{"formula": "diamond cubic Si", "sg": "Fd-3m", "case": "C on Si's site next to interstitial H, charge 0, spin 1/2, about C3v symmetry, nucleus: Si with 1 H at 2.14 Å and 3 Si at 2.31 Å, with the most spin", "xc": "DD-PBE0 on HSE06 geometries", "net spin within the atom's Voronoi cell [electrons]": 0.405}